r²SCAN+rVV10 run on Sb4SiTe7 (space group P-3m1) finished: calculated largest energy gap near the Fermi level = 0.285 eV, calculated energy separation between the highest filled and lowest empty states = 0.285 eV